First-principles data

Q: What does LAK on r2SCAN geometries give for an O atom (bonded to 1 In, 2 Ga and 1 Zn; to 1 In and 2 Ga without the defect; 3.13 Å from the defect) at interstitial H (charge +1; as a hydroxyl; nearest metals Ga at 2.2 Å, Zn at 2.3 Å, Zn at 2.4 Å, In at 3.1 Å and Ga at 3.1 Å) in InGaZnO4 in a low-density amorphous state at 4.75 g/cm³ (remark: such values missed their lab check; a learned potential made the glass; includes a lasting rearrangement of the glass)?
A: The C_Q(¹⁷O) is -3.22 MHz.